Computed values

Task: estimate the r2SCAN result for Ga₄MgPd₂ [P4₂/mnm, No. 136].
Answer: magnitude of CQ(Pd) 43.1 MHz, max. NQR freq. (Pd) 12.9 MHz, electric field gradient Vzz at Ga -9.24 ×10²¹ V/m², electric field gradient asymmetry η at the gallium nucleus 0.22, magnitude of CQ(Ga) 38.2 MHz and max. NQR freq. (Ga) 19.3 MHz

Q: What does r2SCAN give for MgPdPt₄ [P2₁/m, No. 11]?
A: The magnitude of CQ(Pd) is 61.7 MHz and the max. NQR freq. (Pd) is 16.5 MHz.

Task: estimate the r2SCAN result for SbTi₂V [P4₂/mmc, No. 131].
Answer: magnitude of CQ(V) 2.32 MHz, max. NQR freq. (V) 0.497 MHz, electric field gradient Vzz at Sb -4.94 ×10²¹ V/m², electric field gradient asymmetry η at the antimony nucleus 0.93, magnitude of CQ(Sb) 64.9 MHz and max. NQR freq. (Sb) 17.3 MHz

Q: What does r2SCAN give for BiCuMg₃₀O₃₂ [P4/mmm, No. 123]?
A: The magnitude of CQ(Cu) is 1.30 MHz and the max. NQR freq. (Cu) is 0.648 MHz.